Computed values

formula & symmetry & functional & magnetization M [Bohr magnetons per atom] \\
\hline
Ca3MgHf3ZrO12 & #146 & r²SCAN & 0.00 \\
Hf5CuAl3 & #193 & r²SCAN & 0.04 \\
Sc2Mg2N & R-3m & vdW-DF-cx & 0.00 \\
Hf3TaO & Pm-3m & r²SCAN & 0.00 \\
BaAcFe2O5 & #123 & r²SCAN & 0.00 \\
InSnTe2 & #123 & r²SCAN & 0.00 \\
Pa2HfSiN2 & #141 & r²SCAN & 0.00 \\
C14 CrBe2 & - & GGA-PBEsol & 0.00 \\